DFT results

Ti substituting for Al at the Σ3 (112)[1-10] symmetric tilt grain boundary in CsCl-type NiAl, solute coverage 1.24 atoms/nm²
functional: RPBE
remark: not checked against measurements
segregation energy relative to the equivalent site in bulk NiAl (negative if bound), most stable site: -0.05 eV